DFT results

- W(110) (clean surface), Cl atom (in Cl3Ti; bonded to Ti, and to W of the surface; one of 2 alike) of the adsorbed product of the step TiCl4 → TiCl3* + Cl*, adsorption density 0.88 nm⁻²: r2SCAN on r2SCAN+rVV10 geometries (remark: the product may have lower forms) Bader charge of Cl (ground state) -0.62 e, Bader charge of Cl (with the core hole, counting its charge) -0.07 e, adsorbate's gain of Bader electrons with the core hole (which overstates the charge transfer) 0.61, range of the initial-state Cl 2p3/2 shifts over the like atoms (highest less lowest) 0.17 eV
- ZnS (F4̄3m, #216), chlorine replacing sulfur at the intrinsic stacking fault on the (111) plane, charge state +1: r2SCAN meta-GGA Bader charge of Cl (on the site nearest the fault plane) -0.67 e, distance from Cl to its nearest atom (on the site nearest the fault plane) 2.568 Å, Bader charge of Cl (far from the fault) -0.66 e, distance from Cl to its nearest atom (far from the fault) 2.566 Å
- bare monoclinic HfO2(001), Cl atom (bonded to Ta, and to Hf of the surface; Cl-Ta 2.40 Å, Cl-surface Hf 2.85 Å) of intact adsorbed TaCl5, coverage 0.95 per nm²: r2SCAN on r2SCAN+rVV10 geometries (remark: the surface is metastable, as it has a lower form; at best metastable, as a reacted form is lower) Bader charge of Cl (ground state) -0.58 e, Bader charge of Cl (with the core hole, counting its charge) 0.04 e, adsorbate's gain of Bader electrons with the core hole (which overstates the charge transfer) 0.19